Calculated properties

* Y4Ag3Zn intermetallic (space group P4/mmm): GGA-PBEsol DOS within ~0.2 eV of E_F 0.733 states/eV per atom
* TaW2Al6 intermetallic (space group C222): r2SCAN+rVV10 DOS within ~0.2 eV of E_F 0.666 states/eV per atom
* B19 PtTi, (100) biaxial strain, ε = +1%: r2SCAN meta-GGA DOS within ~0.2 eV of E_F 0.902 states/eV per atom, Fermi-surface average of v_F 3.357 10⁵ m/s, energy relative to the unstrained structure 2.990 meV atom⁻¹, mean in-plane stress σ_∥ (positive = tensile) 3.263 GPa
* LuMn2Sn2 intermetallic (space group I4/mmm): DFT-LDA (remark: not the ground state) DOS within ~0.2 eV of E_F 0.640 states/eV per atom, spin polarization near the Fermi level -21.23 %, maximum spin magnetic moment on a single atom 2.264 μ_B, magnetocrystalline anisotropy per atom (positive favours an easy axis over an easy plane) 0.387 meV atom⁻¹, magnetocrystalline anisotropy constant K (K > 0 for an easy axis) 3.214 MJ/m³, orbital magnetic moment μ_L of the most magnetic species 0.028 μ_B
* niobium monotelluride (space group P63/mmc), +2% equibiaxial strain in (11-20), other strain components zero: TPSS DOS within ~0.2 eV of E_F 0.527 states/eV per atom, Fermi-surface average of v_F 3.639 10⁵ m/s
* barium vanadium selenide BaVSe3 (space group Pm-3m): DFT-LDA DOS within ~0.2 eV of E_F 0.951 states/eV per atom, spin polarization near the Fermi level 34.33 %, maximum spin magnetic moment on a single atom 0.507 μ_B
* CePt2Al3 intermetallic (space group P6/mmm): DFT-LDA DOS within ~0.2 eV of E_F 0.957 states/eV per atom
* MnS2Te (space group R-3m), (0001) biaxial strain, ε = -2%: r2SCAN meta-GGA DOS within ~0.2 eV of E_F 0.522 states/eV per atom, Fermi-surface average of v_F 5.199 10⁵ m/s, spin polarization near the Fermi level 52.40 %, maximum spin magnetic moment on a single atom 3.967 μ_B
* AsCu3SSe3 (space group Cm): GGA-PBEsol DOS within ~0.2 eV of E_F 0.307 states/eV per atom
* Ir2Cu3Al3 intermetallic (space group P3m1), (0001) biaxial strain, ε = +0.5%: r2SCAN meta-GGA DOS within ~0.2 eV of E_F 0.299 states/eV per atom
* Al4As3N (space group Pm-3m), at the lattice parameters of Ga4As3N: MS-B86bl (remark: doubtful) DOS within ~0.2 eV of E_F 0.419 states/eV per atom
* yttrium nitride Y4N3 (space group R-3m), pressure: 16 GPa: GGA-PBEsol (remark: doubtful: the average over energy may be far from the value at the Fermi level itself, and can even change the other way) DOS within ~0.2 eV of E_F 0.220 states/eV per atom
* ScIrCo2 intermetallic (space group P4/mmm), at the lattice parameters of ScIrRh2: r2SCAN meta-GGA DOS within ~0.2 eV of E_F 0.612 states/eV per atom, Fermi-surface average of v_F 3.520 10⁵ m/s, spin polarization near the Fermi level -55.89 %, maximum spin magnetic moment on a single atom 1.888 μ_B
* CaInSn (space group P63/mmc), at 2 GPa: WC DOS within ~0.2 eV of E_F 0.341 states/eV per atom
* zirconium niobium nitride Zr4NbN5 (space group R-3m): WC DOS within ~0.2 eV of E_F 0.334 states/eV per atom
* Ti5Cu4Pt (space group P4/mmm): GGA-PBEsol DOS within ~0.2 eV of E_F 1.125 states/eV per atom, spin polarization near the Fermi level -3.74 %, maximum spin magnetic moment on a single atom 0.489 μ_B
* scandium titanium lead nitride ScTiPbN (space group P-3m1): r2SCAN meta-GGA DOS within ~0.2 eV of E_F 0.446 states/eV per atom, modulus of rigidity (Hill average) 72.25 GPa, polycrystalline Young's modulus (Hill) 180.4 GPa, elastic tensor component C11 238.2 GPa, elastic tensor component C12 87.20 GPa, elastic tensor component C13 52.01 GPa
* MoCr5AlGa intermetallic (space group Pmm2), (001) biaxial strain, ε = -1.2%: GGA-PBEsol DOS within ~0.2 eV of E_F 0.675 states/eV per atom, energy relative to the unstrained structure 5.677 meV atom⁻¹, mean in-plane stress σ_∥ (positive = tensile) -6.129 GPa
* TaW5Cr intermetallic (space group Fmm2): GAM DOS within ~0.2 eV of E_F 0.474 states/eV per atom
* ruthenium zirconium tungsten nitride RuZrWN2 (space group R3m): r2SCAN meta-GGA DOS within ~0.2 eV of E_F 0.429 states/eV per atom
* TaNbReS6 (space group Cm): r2SCAN+D3(BJ) DOS within ~0.2 eV of E_F 0.246 states/eV per atom
* Y5CoPd4 (space group P4/mmm), on the lattice of Y5CoAg4: GGA-PBEsol DOS within ~0.2 eV of E_F 0.621 states/eV per atom, spin polarization near the Fermi level 3.07 %, maximum spin magnetic moment on a single atom 0.952 μ_B
* SrMg2La intermetallic (space group Fm-3m): WC DOS within ~0.2 eV of E_F 1.079 states/eV per atom, Fermi-surface average of v_F 3.006 10⁵ m/s, modulus of rigidity (Hill average) 17.82 GPa, polycrystalline Young's modulus (Hill) 44.29 GPa, elastic tensor component C11 40.14 GPa, elastic tensor component C12 22.93 GPa
* chromium monosilicide (space group P213), +3% equibiaxial strain in (111), other strain components zero: GGA-PBEsol (remark: doubtful: the average over energy may be far from the value at the Fermi level itself, and can even change the other way) DOS within ~0.2 eV of E_F 1.139 states/eV per atom